We ran HSE06 hybrid DFT on CdZnSi2Sb4 [I-4] and found that its reciprocal of the direction-averaged inverse hole effective mass is 0.138 m₀. We ran r2SCAN meta-GGA on RbNaMg₂Bi₂ [P4mm, no. 99] (remark: doubtful) and found that its reciprocal of the direction-averaged inverse hole effective mass is 0.452 m₀. We ran r2SCAN meta-GGA on Rb₂CaCl₂Br₂ [I4/mmm, no. 139] (remark: doubtful) and found that its reciprocal of the direction-averaged inverse hole effective mass is 2.286 m₀. We ran DFT (PBEsol) on SnGe2SiO8 [C2/m] and found that its reciprocal of the direction-averaged inverse hole effective mass is 1.365 m₀, its G_VRH is 131.7 GPa, its E_Hill is 331.4 GPa, its Poisson's ratio (Hill) is 0.258 and its vL (polycrystal) is 8.181 km s⁻¹.